Simulation summary

According to HSE, Nb on Hf's site in free-standing monolayer 1T-HfSe2 (remark: such sites, shapes and spins missed their lab check) has a total spin magnetization for charge state +1 of 0.0 μB, a distance from Nb to the nearest Se atom, charge state q = +1 of 2.50 Å, a Bader net charge on niobium in charge state +1 of 1.89 e, a total spin magnetization for charge state 0 of 1 μB, a distance from Nb to the nearest Se atom, charge state q = 0 of 2.59 Å and a Bader net charge on niobium in charge state 0 of 1.74 e.
According to DD-PBE0, substitutional F at the O site in a-InGaZnO with In:Ga:Zn = 1:1:2 (mean over sites, Fermi level at the conduction band minimum, against ½F2 and ½O2) (remark: a learned potential made the glass; not checked against measurements) has a formation energy in charge state +1 of -0.24 eV.
According to rev-vdW-DF2, the sublimation Al2(NEt2)2H4(s) → Al2(NEt2)2H4(g) (molecular crystal, space group P21/c, 2 formula units per primitive cell) (remark: this method missed its lab check on differences between like compounds; probably too high, as the crystal has no thermal expansion or disorder; a very soft mode may overstate the entropy and pressure) has a sublimation entropy ΔS_sub at 298 K and 1 bar of 202 J/(mol K).
At the RPBE on r2SCAN geometries level, the Mo_i defect in TaSi2 (P6222) (remark: not checked against measurements) shows a solution energy of Mo relative to bulk Mo of 4.70 eV.
At the r2SCAN+rVV10 level, a free-standing (010) slab of polar orthorhombic (Pca21) Hf0.5Zr0.5O2 with 6 cation layers (polar axis c, Hf and Zr in alternate planes, with 1 HCl taken up on each face per 27 Å² cell) (remark: not checked against measurements; sensitive to the arrangement of H; the k-mesh can miss a band edge) shows an ionisation energy I (mean of top and bottom faces) of 7.78 eV, a χ (mean of both faces) of 3.81 eV and a computed energy band gap (counting any surface states) of 3.97 eV.
According to r2SCAN-D4//ωB97X-D3(BJ), the gas-phase dissociative electron attachment e⁻ + GaMe2(dmae) → GaMe2 + dmae⁻ (dmae: 2-dimethylaminoethoxo) (remark: not checked against measurements) has a 0 K thermochemical limit for the reaction of 2.83 eV.
At the ωB97M-V without VV10//ωB97X-D3(BJ) level, gaseous MgCl(NEt2) (name: chloro(diethylamido)magnesium) (remark: not checked against measurements) shows an electronic contribution to the mean static polarizability of 14.5 Å^3.
According to ωB97M-V//ωB97X-D3(BJ), the gas-phase dissociative ionization e⁻ + TaCl4(NEt2) → TaCl4 + NEt2⁺ (rearranged) + 2 e⁻ (remark: not checked against measurements) has a 0 K thermochemical limit for the reaction of 8.30 eV.